## C interstitial at the asymmetric Σ23 (5 -14 3)/(-5 -13 6) grain boundary in bcc Mo (40.5° misorientation), position 43 in the MLIP stability order of 82 sites (most stable = 1), coverage of 0.66 solute atoms per nm²
DFT (PBEsol) results
remark: not checked against measurements
segregation energy relative to the most stable bulk Mo site (negative = bound): -1.17 eV